Calculated properties

Q: What does DFT (PBEsol) give for neutral Mg on the Ti site (Mg_{Ti}) in cubic C1 Mg1 Ti3 [Pm-3m] (40-atom supercell, referenced to the pure elements)?
A: The defect formation energy is 1.4 eV.

Q: What does rVV10 give for a two-dimensional (2D) nanosheet of rhombohedral Hf1 Pt1 Se6 Sn1 [R3] (N = 2 layers)?
A: The orientationally averaged effective hole mass (harmonic average) is 0.293 m_e.

Q: What does DFT (r2SCAN) give for Sn substituting for Tl in AuTlS2 [P4/mbm] (1 in 8)?
A: The length of lattice vector a is 7.491 angstrom, the unit-cell parameter c is 3.503 angstrom, the average of the 14 shortest interatomic distances from the doping site is 3.406 angstrom and the ΔV_atom/V_atom is -2.486 %.

Task: estimate the DFT (r2SCAN) result for Mn12Co4Al15Ge [I4mm].
Answer: length of lattice vector a 5.494 angstrom and unit-cell parameter c 27.36 angstrom

Q: What does DFT (r2SCAN) give for monoclinic Bi1 Lu1 O4 [P2/c] (remark: doubtful)?
A: The orientationally averaged effective hole mass (harmonic average) is 1.418 m_e.

Task: estimate the DFT (PBEsol) result for cubic Al12 Nb1 Ti3 [Im-3m].
Answer: enthalpy of formation -0.3 eV per atom

Q: What does hybrid DFT (HSE06) give for monoclinic Ga4 Mg2 Y1 (001) [C2/c] (thickness t = 5.7 Å)?
A: The work function Φ is 3.8 eV.

Task: estimate the DFT (r2SCAN) result for a neutral S monovacancy (V_{S}) in rhombohedral ordered Hg0.5Zn0.5S0.5Se0.5 [R3m] (28-atom supercell).
Answer: mean outward relaxation of the nearest neighbours around the defect -0.032 angstrom and largest displacement of a host atom 1.871 angstrom